DFT results

1. [Au(SO4)2(H2O)2]⁻ in aqueous solution, square planar, singlet, ligand bound by 2 sulfuryl O; ligand, in any protonation state: sulfate: ωB97M-V/SMD//B3LYP-D4 with no outer waters Wiberg bond order from Au to the ligand's sulfuryl O 0.48, Wiberg bond order from Au to water 0.34